First-principles data

With r2SCAN+rVV10, we obtain for the reaction SiH4(g) → SiH3* + H* (dissociative adsorption) at the two atoms of one dimer (bare Si and bare Si) on clean Si(001)-2×1, calculated in a cell of four dimers (1.18 nm² cell) a Si–Si distance for the bond formed in the reaction, in the product of 2.35 Å and a H–Si distance for the bond formed in the reaction, in the product of 1.49 Å.
With r2SCAN on r2SCAN+rVV10 geometries, we obtain for intact adsorbed ZrCl4 on Ir(111), with a quarter layer of O in fcc hollows (2×2) (coverage 0.98 per nm²) an electron work function (EWF) with adsorbate of 6.06 eV.
With rev-vdW-DF2//r2SCAN+rVV10, we obtain for the reaction Zr(py)* + pyridine(g) → Zr(py)2* (py = pyridine) at a top Zr atom (originally bonded to already come out onto the surface, 6.4 Å from its site, and has 6 F) on fluorinated monoclinic ZrO₂(1̄11) surface at a F coverage of 18.0 nm⁻² (surface: rebuilt, cell area: 1.33 nm²) (remark: not checked against measurements; crowded by its periodic images; includes a rearrangement of the surface; the surface has many rebuilt forms, and lower ones may exist; the surface is metastable, as it has a lower form) an energy of reaction for ligand uptake of -1.59 eV.
With DFT-r2SCAN, we obtain for H_O (one H on an O site) in amorphous In-Ga-Zn oxide with In:Ga:Zn = 4:1:1 (defect charge -1, H bridging two In at 1.86 and 1.89 Å, H to nearest O 2.33 Å) (remark: a learned potential made the glass; this method's wavenumbers just missed their lab check) a largest harmonic wavenumber of the hydrogen vibrations of 1459 1/cm and a Bader charge of the hydrogen atom of -0.43 e.